Q: What does PET-OMat-S (machine-learned potential) give for Ir2CoRuSi2 (space group P3m1)?
A: The average volume per atom is 13.2 Å^3/atom.

Task: estimate the PET-OMat-S (machine-learned potential) result for ScHf2Fe9 (space group R-3m, #166).
Answer: bulk modulus B 117 GPa

Q: What does PET-OMat-S (machine-learned potential) give for NaTiSe2 (space group C2/c)?
A: The average volume per atom is 25.8 Å^3/atom.

Q: What does MGGAC give for HfV3O6 (space group R-3, #148)?
A: The calculated bandgap energy is 1.40 eV.